Simulation summary

the sublimation 1/2 Ir2(cod)2Cl2(s) → IrC8ClH12(g) (molecular crystal, space group Pbca, 8 formula units per primitive cell) was studied in rev-vdW-DF2 (remark: this method missed its lab check on differences between like compounds; this functional's sublimation energies depend on the pseudopotentials), where its sublimation energy excluding zero-point and thermal contributions equals 197.2 kJ/mol and its Δ$_{sub}$H at 298 K (approximated by static Δ$_{sub}$E − 2RT) equals 192.2 kJ/mol.
The reaction O-H* + BCl3 → O-BCl2* + HCl (first ligand exchange) on hydroxylated monoclinic HfO$_2$($\bar{1}$11), with 2.3 terminal OH, 2.3 bridging OH and 2.3 H$_2$O per nm² (1.31 nm² cell) was studied in r2SCAN+rVV10 (remark: not checked against measurements; includes a rearrangement of the surface; other bonds change too), where its pre-reaction adsorption energy (negative = energetically favorable) equals -2.21 eV.
Co substituting for Al at the coincidence interface of Al3Sc(111) with Ta-terminated WC-type TaN(0001) (one solute atom per 0.87 nm², matched at 1:4 surface cells, rotated by 0°, TaN strained by -1.6% and -1.6%) was studied in RPBE (remark: not checked against measurements; an idealized interface, with no sites tried inside the TaN), where its lowest segregation energy, referenced to a substitutional site in bulk Al$_3$Sc (negative values favour segregation) equals 0.44 eV.
Within r2SCAN, Si transport along the Σ5 (001) twist grain boundary in fcc Al (remark: this method missed its lab check) is found to have an activation energy for diffusion along [310] (including any defect formation energy) of 0.90 eV, an activation energy for diffusion along [$\bar{1}$30] (including any defect formation energy) of 0.84 eV, an activation energy in the easiest direction minus the bulk value of -0.51 eV and a ΔQ + E$_{seg}$ for the direction of lowest activation energy, with ΔQ = Q$_{gb}$ − Q$_{bulk}$ of -0.78 eV.
Within rev-vdW-DF2, the CHOH adsorbate on Rh(211) with an existing adlayer of 1.7 C5H4Me per nm² (1.78 nm² cell) (remark: the layer has a lower arrangement that the search missed) is found to have a Bader net charge Q$_{ads}$ of -0.15 e, an adsorption-induced work function change of 0.03 eV and a maximum harmonic vibrational wavenumber of the adsorbate of 3168 cm-1.
The complex formed by hafnium on the aluminum site and nitrogen on the oxygen site (HfAl–NO) in alpha-alumina [R$\bar{3}$c, rhombohedral] (in its lowest form at each charge) was studied in HSE06 (remark: the supercell may bias an open shell's anisotropy; not checked against measurements), where its ΔE^f (q = -1, E$_F$ = E$_v$, hydrostatic, ΔV/V$_0$ = -1.5%) equals 354 meV, its ΔE^f (q = -1, E$_F$ = E$_v$, hydrostatic, ΔV/V$_0$ = +1.5%) equals -345 meV, its ΔE$_{form}$ (-2% biaxial strain, (001) plane, q = -1, E$_F$ at VBM) equals 802 meV, its ΔE$_{form}$ (+2% biaxial strain, (001) plane, q = -1, E$_F$ at VBM) equals -1015 meV, its formation energy at -1% strain under [100] uniaxial stress relative to the unstrained crystal, charge state -1, energetically most favourable orientation, Fermi level at the valence band maximum equals 104 meV and its formation energy at +1% strain under [100] uniaxial stress relative to the unstrained crystal, charge state -1, energetically most favourable orientation, Fermi level at the valence band maximum equals -206 meV.
Within r2SCAN on r2SCAN+rVV10 geometries, a C atom (bonded to 3 H and C; one of 6 alike) of intact adsorbed 2,2,6,6-tetramethyl-3,5-heptanedione (enol) on adsorbate-free Mo(110) (coverage 0.65 per nm²) is found to have a ground-state partial charge on C from Bader analysis of 0.00 e, a C Bader charge (core-hole state, incl. hole charge) of -1.08 e, a Bader electrons gained by the adsorbate upon core-hole creation (overestimates the charge transfer) of 0.50 and an initial-state C 1s CLS range over like atoms (max − min) of 0.38 eV.
Within ωB97M-V//ωB97X-D3(BJ), the product complex of the gas-phase protolysis Ni(CH2CHCH2)Cp + H2O2 → Ni(OOH)Cp + CH3CHCH2 (singlet) (remark: not checked against measurements) is found to have an enthalpy relative to the separated reactants at 298 K of -25.3 kJ/mol.
Within LAK with a full core hole on r2SCAN geometries, an O atom (neighbours Ga at 1.90 Å (which has 4 O), Ga at 1.93 Å (4 O), Ga at 1.97 Å (4 O); 1.5 Å from the defect) at an O vacancy (charge +2; the missing O was bonded to 3 Ga; nearest metals Ga at 1.4 Å, Ga at 2.2 Å, Ga at 2.4 Å, Ga at 3.4 Å and Ga at 3.5 Å) in a-In-Ga-O (cation ratio In:Ga = 1:5) (1 eV broadening, energy scale calibrated to ZnO's measured peak) (remark: such values missed their lab check; a learned potential made the glass; the structure isn't a minimum in HSE06; includes a lasting rearrangement of the glass) is found to have an O K-edge absorption onset at a cross section of 0.25 Mb of 532.63 eV, an intensity-weighted mean energy of the O K-edge absorption (528–548 eV) of 538.44 eV, a position of the 1st of 2 absorption peaks at the O K edge of 535.2 eV and a photon energy of O K-edge absorption peak 2 of 2 of 545.9 eV.
a short-circuited SrRuO$_3$/PbTiO$_3$/SrRuO$_3$ (001) capacitor with a tetragonal P4mm film and SrO-terminated electrodes (17 cation planes thick, ending in TiO2, cubic perovskite SrRuO3 strained to fit the film, abrupt single-domain model, with Nb in place of all the outermost cations at its top interface, polarized away from the top interface) was studied in r2SCAN+rVV10 (remark: not checked against measurements; carriers spilled into the film in r2SCAN+rVV10, so barriers and fields reflect a pinned band edge, not the interface), where its zero-field polarization P$_z$ of the local structure in the middle of the film equals 83.0 μC cm⁻².
A C atom (in C9H24HfN3; bonded to 3 H and N; one of 3 alike) of the adsorbed product of the step Hf(NEtMe)4 → Hf(NEtMe)3* + NEtMe* on clean α-quartz SiO$_2$(0001), reconstructed with Si–O–Si bridges (coverage 0.70 per nm²) was studied in HSE06 ΔSCF on r2SCAN+rVV10 geometries (remark: not checked against measurements; the product may have lower forms), where its carbon 1s core-electron binding-energy shift relative to C bonded to 3 H and N in gaseous Hf(NEtMe)4, averaged over 4 such atoms equals 0.33 eV.
gaseous HO2 (name: hydroperoxyl radical) was studied in binary-encounter-Bethe (BEB) theory on G0W0 levels//ωB97X-D3(BJ) (remark: not checked against measurements), where its total EI cross section (12 eV) equals 0.0102 Å², its total EI cross section (15 eV) equals 0.227 Å², its total EI cross section (20 eV) equals 0.754 Å², its total EI cross section (30 eV) equals 1.83 Å², its total EI cross section (50 eV) equals 2.98 Å² and its total EI cross section (70 eV) equals 3.43 Å².
The complex formed by aluminum on the tin site and tantalum on the tin site (AlSn–TaSn) in cassiterite (tin dioxide) (charge +1, spin 1/2, about Cs symmetry, nucleus: Sn with 6 O at 2.01 to 2.21 Å, 2.21 Å from the atom with the most spin) was studied in r2SCAN on HSE06 geometries (remark: the isotropic part lacks core polarization), where its ¹¹⁹Sn isotropic hyperfine parameter equals 106 MHz and its anisotropic part (A∥ − a)/2 of the ¹¹⁹Sn hyperfine interaction equals 4.59 MHz.
Within HSE06 on r2SCAN geometries, an H atom (of a hydroxyl; nearest O at 0.966 and 2.23 Å; its O has Zn at 2.01 Å (which has 4 O), Ga at 2.01 Å (5 O)) at interstitial H (charge +1; as a hydroxyl; nearest metals Ga at 2.4 Å, Ga at 2.4 Å, Zn at 2.4 Å, Ga at 2.8 Å and Zn at 3.1 Å) in amorphous InGaZnO_x (In/Ga/Zn molar ratio 1/4/1) (remark: such values missed their lab check, which had only other elements; a learned potential made the glass) is found to have a nuclear quadrupole coupling constant C_Q of ²H of 0.306 MHz and an electric-field-gradient (EFG) asymmetry η of 0.04.
The complex formed by silicon on the antimony site and a hydrogen interstitial (Si$_{Sb}$–H$_{i}$) in GaSb (gallium antimonide) (charge 0, C3v symmetry, local vibrational mode: the highest of 4, mainly a stretch of Si-H) was studied in PBEsol at r2SCAN's lattice (remark: rough, as the stretch pulls hard on its neighbours), where its harmonic vibrational frequency (64-site supercell, single k-point) equals 1827 cm-1.
Within r2SCAN ΔSCF, the complex formed by indium on the tin site and a vacancy on the oxygen sublattice (InSn–VO) in tetragonal tin monoxide (charge -1, atom: O with 3 Sn at 2.17 to 2.19 Å and 1 In at 2.38 Å, 2.4 Å from the defect) (remark: such values missed their lab check) is found to have a ΔE$_B$(O 1s) relative to the perfect crystal of -0.35 eV, an initial-state component of the oxygen 1s XPS chemical shift, referenced to the defect-free host of -0.36 eV and a final-state term of the O 1s CLS (referenced to the defect-free bulk) of 0.01 eV.
Zinc on the gallium site (ZnGa) in β-gallium oxide [C2/m, monoclinic] (on the Ga site with 4 O neighbours at a mean 1.84 Å, net spin 2 μB at charge +1 and 1 μB at charge 0, in a metastable form at charge 0) was studied in r2SCAN (remark: one charge would lose its carrier to a band; from an extrapolated curve; such barriers missed their lab check, and real ones can be far lower), where its E$_b$,n (classical, CC diagram, q = +1 before capture) equals 1.63 eV and its Marcus barrier for electron capture in charge state +1 equals 1.97 eV.
Within PBEsol ΔSCF on HSE06 geometries, a Hf atom (bonded to 6 O at 1.89 to 2.72 Å; 5.2 Å from the defect's centre; 2.2 Å into the amorphous HfO2 from the SiO2/HfO2 interface nearest the channel's lower face) at interstitial H (charge -1; 3.7 Å into the amorphous HfO2 from the SiO2/HfO2 interface nearest the channel's lower face) in a stack of HfO$_2$/SiO$_2$/(110) Si heterostructure (remark: atoms' shifts narrowly missed their lab check; one small model of the interface; includes a wider rearrangement of the stack; a final state kept from drawing electrons into an empty level; the frozen core made Hf's shifts 21% too large in test molecules) is found to have a Hf 4f chemical shift from the average binding energy in the bulk-like region of the amorphous HfO$_2$ in the absence of the defect of -0.11 eV, a Hf 4f binding energy shift due to initial-state effects, relative to the line averaged over the interior of the amorphous HfO$_2$ before the defect is introduced of -0.18 eV and a Hf 4f binding energy shift arising from final-state effects, relative to the average line inside the amorphous HfO$_2$ in the absence of the defect of 0.07 eV.
An O atom (of a hydroxyl; neighbours Zn at 1.98 Å (which has 4 O), Zn at 2.15 Å (4 O), In at 2.16 Å (5 O); H at 0.979 Å; 0.98 Å from the defect) at interstitial H (charge -1; as a hydroxyl; nearest metals Zn at 2.3 Å, Zn at 2.4 Å, Zn at 2.5 Å, In at 2.9 Å and Zn at 2.9 Å) in amorphous InGaZnO_x (In/Ga/Zn molar ratio 5/1/6) was studied in LAK ΔSCF on r2SCAN geometries (remark: a learned potential made the glass; it may ionize in a larger cell; metals trap two of the electrons, and in HSE06 such forms are almost never as stable as charge +1; includes a lasting rearrangement of the glass; without the cell's charged background, about 0.2 eV higher per unit of positive charge), where its oxygen 1s core-level binding energy minus its mean value in the film without defects equals 1.32 eV.
Within r2SCAN on r2SCAN+rVV10 geometries, a surface Ti atom (bonded to 5 O, and to O of the adsorbate; 0.9 Å below the adsorbate-free surface's top heavy atom; one of 2 alike) beside intact adsorbed Mo(CO)6 on clean (101) face of TiO$_2$ in the anatase structure (coverage 0.86 per nm²) (remark: less sure, as electrons probably drifted into a level that the hole pulls down) is found to have a Ti Bader charge (core-hole state, incl. hole charge) of 2.06 e.
Within PBEsol, zinc blende Al0.67Sc0.33N with As on 2.08% of the anion sites (stress-free, one quasi-random Al32Sc16N47As cell) (remark: not checked against measurements) is found to have an energy relative to the wurtzite phase of 101.3 meV per formula unit.
the dissociation of adsorbed CH$_3$CH(CH$_3$)OH into adsorbed CH$_3$CH(CH$_3$)O and H on Cl-precovered Ru(0001) (5.9 Cl atoms per nm²) (1.02 nm² cell) was studied in rev-vdW-DF2 (remark: this method missed its lab check on clean surfaces' barriers), where its barrier height from the adsorbed reactant to the transition state equals 0.98 eV and its E$_{TS}$(covered) − E$_{TS}$(clean), both relative to the gas phase equals 0.22 eV.
Interstitial N in BN [F-43m] (charge 0, D2 but nearly D2d symmetry, local vibrational mode: the highest of 2, mainly a stretch of N-N) was studied in HSE06 at r2SCAN's lattice, where its mode frequency (harmonic) equals 1763 cm-1.
inward diffusion of F at the Cu(100) surface (1.7 F atoms/nm², from its most stable site on the surface to that 2.15 to 4.3 Å deep) was studied in BEEF-vdW on rescaled rev-vdW-DF2 geometries (remark: not checked against measurements; has an imaginary mode, so a lower structure may lie near; a lower route may have been missed; the saddle leads to a state with a displaced host atom), where its overall activation barrier E$_a$ (not ZPE-corrected) equals 2.91 eV.
C diffusion along the coincidence interface of Cu(111) with Ti-terminated TiN(111) (matched at 4:3 surface cells, rotated by 30°, TiN strained by -2.4% and -2.4%) was studied in PBEsol (remark: the same calculation in r2SCAN missed its lab check; an idealized interface), where its ΔE$_{sub}$ of C relative to the most stable C state there equals 1.14 eV and its relative energy of interstitial C, referenced to the most stable C state there equals 0.00 eV.
The reaction O-H* + ZrCp(NMe2)3 → O-Zr(C5H5)(NMe2)2* + HNMe2 (first ligand exchange) on Si(100)-(2×1), with one OH and one H on each dimer, and every OH on the same side of the row (1.18 nm² cell) was studied in r2SCAN+rVV10, where its outward dipole moment change Δμ per cell after the reaction step, relative to the surface before it, excluding any gas-phase product equals 0.30 e Å.
The complex formed by carbon on the silicon site and titanium on the silicon site (CSi–TiSi) in β-silicon nitride [P6$_3$/m, hexagonal] (charge 0, atom: C with 4 N at 1.47 to 1.55 Å, part of the defect) was studied in HSE06 ΔSCF on r2SCAN geometries (remark: such values missed their lab check), where its C 1s binding energy minus that of carbon substituting for silicon in charge state 0 equals -0.15 eV.
ZrO$_2$ (polar orthorhombic Pca2₁) doped with Ga on 6.25% of the cation sublattice and charge-balanced by vacancies on 1.56% of O sites (clamped to the polar phase's (001) plane at +1% biaxial strain, in its own lowest orientation, one quasi-random Zr30Ga2O63 cell) was studied in LDA (remark: not checked against measurements), where its short lattice constant of the pseudocubic cell equals 4.977 Å, its pseudocubic lattice parameter b$_{pc}$, with a$_{pc}$ ≤ b$_{pc}$ ≤ c$_{pc}$ equals 5.057 Å and its length of the longest pseudocubic cell edge equals 5.249 Å.
Within RPBE, a Pd_Cu substitutional defect at the Σ5 (310)[001] symmetric tilt GB in CuAl$_2$ (θ) (one solute atom per 0.91 nm²) (remark: not checked against measurements) is found to have a lowest segregation energy, referenced to a substitutional site in bulk CuAl$_2$ (negative values favour segregation) of -0.05 eV.
Within rev-vdW-DF2, subsurface C interstitial at the Si-terminated ZrSi$_2$(021) surface (axes c < a < b, 1.6 C atoms/nm², most stable site 2.58 to 5.16 Å deep) (remark: this method missed its lab check on pure metals) is found to have a reaction energy for CH$_4$(g) → C(absorbed) + 2 H$_2$(g) (negative if exothermic) of 3.48 eV and an energy relative to adsorbed C of 2.05 eV.
Within r2SCAN+rVV10//rev-vdW-DF2, the reaction Ti(CH3CH(CH3)O)4* → Ti(CH3CH(CH3)O)3(CH3C(CH3)O)* + H* on Si-terminated C54-TiSi2(111) precovered with 2.8 CH3CH(CH3)O per nm² (1.82 nm² cell) (remark: the same calculation in rev-vdW-DF2 missed its lab check on clean surfaces' barriers; the surface itself rearranges; the search may have missed a lower arrangement of the layer) is found to have a barrier height from the adsorbed reactant to the transition state of 1.79 eV and a saddle-point energy with respect to the gaseous reactant of 0.74 eV.
Within HSEsol, the complex formed by fluorine on the oxygen site and magnesium on the aluminum site (FO–MgAl) in rhombohedral lanthanum aluminate [R$\bar{3}$c, rhombohedral] (in its lowest form at each charge) (remark: rough, as the host's stress is far from linear; the supercell may bias an open shell's anisotropy; not checked against measurements) is found to have a lowest principal value of the elastic dipole tensor for q = +1, E$_F$ = E$_{VBM}$ (positive = expansive) of 2.7 eV, a median eigenvalue of P$_{ij}$ for q = +1 and E$_F$ = E$_v$ (positive = lattice expansion) of 11.9 eV and a P$_1$ in the +1 charge state for E$_F$ = E$_v$ (elastic dipole principal values ordered P$_1$ ≥ P$_2$ ≥ P$_3$, positive for dilatation of the crystal) of 13.7 eV.